DFT results

GGA-PBEsol run on LaFeSi, (100) film, about 8 Å thick (on the ordered crystal's own axes) finished: work function = 3.27 eV
r²SCAN+D3(BJ) run on berndtite (tin disulfide) [No. 164], two-dimensional structure, 2 layers finished: calculated band gap = 1.85 eV [expt.: SnS2 (P-3m1): band gap = 2.27 eV (monolayer)]
DFT-LDA run on TiMo3Fe8 [P3m1] finished: lattice constant a = 4.600 Å, lattice constant c = 7.458 Å, density = 9.507 g/cm³, mean distance to the nearest neighbour = 2.386 Å, mean distance from Mo to its 16 nearest neighbours = 2.717 Å
GGA-PBE run on TiMoWNiGe8 [No. 6] finished: energy of formation = -0.10 eV per atom
HSE06@PBE run on Zn5SeTe4 [I-4], (100) surface, 14.2 Å film finished: calculated smallest direct gap = 2.055 eV
r²SCAN run on Pd2InSb, (100) slab, about 8 Å thick (on the ordered crystal's own axes) finished: calculated band gap = 0.00 eV
GGA-PBEsol run on Ti3CoNi4Si4 [No. 6], neutral nickel vacancy (site 2 of 4), 24-atom cell finished: density of states within about 0.4 eV of the Fermi level = 0.797 states/eV per atom
GGA-PBEsol run on (11-20) MgIn2TiN4 surface [No. 187], 7.0 Å film finished: mean distance to the nearest neighbour = 2.008 Å, distance between the film's outermost nuclei = 5.959 Å, shortest distance between two atoms = 1.796 Å
rigid-ion Morse (force field) run on magnesium metasilicate (MgSiO3) [No. 12], (1 0 0)-oriented surface, 18.5 Å film finished: surface energy = 0.89 J/m²
GGA-PBEsol run on tin carbide (SnC) [No. 156], (11-20)-oriented surface, 5.3 Å film finished: density of states within about 0.2 eV of the Fermi level = 0.420 states/eV per atom
r²SCAN run on BaYCu2O5 [P4/mmm], neutral Cu vacancy, 36-atom cell, from the pure elements (remark: doubtful: it includes the strain energy of another functional's geometry) finished: defect formation energy = 2.69 eV
GGA-PBEsol run on silver(II) oxide (AgO) [No. 131], (1 0 1)-oriented surface, 8.3 Å film finished: work function = 5.51 eV
PW91 run on AuCu3-type YSn3 [Pm-3m], (111) surface, 10.7 Å film (remark: doubtful: it includes the strain energy of another functional's geometry) finished: surface energy = 0.37 J/m²
r²SCAN+rVV10 run on Ti2CTe2 [No. 139] finished: energy of formation = -0.59 eV per atom
r²SCAN+rVV10 run on ordered WSe0.25Te1.75 [No. 156], antimony atom occupying a tungsten lattice site (site 2 of 4), 1 in 12 finished: calculated gap between filled and empty levels = 0.000 eV
PET-MAD-S 1.6 (machine-learned potential) run on LaB5C [P4mm] (remark: without LO-TO splitting) finished: top optical phonon = 1183 cm⁻¹
GGA-PBE run on CoPtNiAl3 [No. 12] finished: volume = 12.9 Å³ per atom
GGA-PBE run on GeBiSb3Te7 [P3m1], neutral Te vacancy (site 5 of 7), 36-atom cell, from the pure elements (remark: doubtful: it includes the strain energy of another functional's geometry) finished: defect formation energy = 1.54 eV
PBE+D3(BJ) run on BiInSb4Te9 [No. 8], two-dimensional structure, 1 layer finished: energy of formation = -0.07 eV per atom
PET-OMat-S (machine-learned potential) run on Ni2GeSi [Pmn21] finished: lowest optical phonon at the zone centre (negative if imaginary) = 122.2 cm⁻¹
PET-OMat-S (machine-learned potential) run on MnFe2Co [No. 99] (remark: without LO-TO splitting) finished: top optical phonon = 277 cm⁻¹
PBE+D3(BJ) run on WV2MoO10 [P-4], sheet, 2 layers finished: net moment = 0.14 μB per atom
GGA-PBEsol run on Zr2IrAuSn2 [No. 160] (remark: doubtful) finished: hole mass (harmonic mean over directions) = 0.513 m_e
DFT-LDA run on AgAl3 [No. 123], under -1% of biaxial strain in the (001) plane finished: density of states within about 0.4 eV of the Fermi level = 0.344 states/eV per atom